Calculated properties

## a-Ta2O5 slab with 4.7 surface OH per nm², reaction Ru(tmm)(CO)3 → Ru(tmm)(CO)2* + CO (Ru(tmm)(CO)3 = tricarbonyl(trimethylenemethane)ruthenium) at a full inhibitor layer of trimethoxy(propyl)silane (bound by Si(nPr)(OMe)3 + H* → SiC5H13O2* + CH4O; 1.6 per nm²), 1.27 nm² cell, gas at 10 Pa
transition-state theory on ωB97M-V//r2SCAN+rVV10 results
remark: not checked against measurements; an unconfirmed saddle; one patch of a glass that a learned potential made; the slab has a lower form; with estimated vibrations
log10 of the net rate per site in s⁻¹ at 150 °C, ignoring competing reactions: -12.4
log10 of the net rate per site in s⁻¹ at 250 °C, ignoring competing reactions: -10.2
log10 of the net rate per site in s⁻¹ at 350 °C, ignoring competing reactions: -8.7

## one Ni atom on free-standing graphene with a trivacancy, where it lands
r2SCAN+rVV10 results
Bader effective charge of Ni, positive for electron loss: 0.68 e
Hirshfeld magnetic moment of Ni: 0.00 Bohr magnetons
total spin magnetic moment: 0 Bohr magnetons
minimum Ni–C separation: 1.78 angstrom

## ordered Hf0.5Zr0.5O2 (Pc), gold-for-hafnium substitution, an ordered alloy, in its lowest form at each charge
DFT (r2SCAN) results
remark: the supercell may bias an open shell's anisotropy; not checked against measurements
lowest principal elastic dipole moment at charge 0 (positive sign: defect expands the lattice): -4.3 eV
middle principal value of the elastic dipole tensor Pij at q = 0 (positive = expands the crystal): 2.9 eV
largest principal value of the elastic dipole tensor in charge state 0 (positive for lattice expansion): 7.3 eV

## the aqueous cleavage of the Si-O bond of SiH(OH)2-OSiH3 (a cluster model of hydrogen silsesquioxane) by H3PO4, 3 further explicit waters, etchant at 1 mol/L, associative path
ωB97M-V/C-PCM//B3LYP-D4 results
remark: this method missed its lab check
ΔG of the reactant complex vs. separated reactants (25 °C): 12.1 kJ/mol
activation free energy from the separated reactants to the first transition state (Si–O bond formation) at 25 °C: 47.2 kJ/mol
G_rel of the 1st intermediate (adduct, T = 25 °C, referenced to separated reactants): 41.1 kJ/mol
G(TS2) − G(separated reactants) for H transfer at 25 °C: 68.1 kJ/mol
free energy of intermediate 2 (an adduct) with respect to the isolated reactants at 25 °C: 61.7 kJ/mol
ΔG(TS3, Si–O cleavage) vs. separated reactants at 25 °C: 63.0 kJ/mol